formula, symmetry, case, functional, largest spin moment on one atom [μB], energy relative to the unstrained cell [meV/atom], "mean in-plane stress, positive in tension [GPa]"
NaNdS2, R-3m, +1% biaxial strain in the (0001) plane, GGA-PBE, 3.022, 1.478, 0.958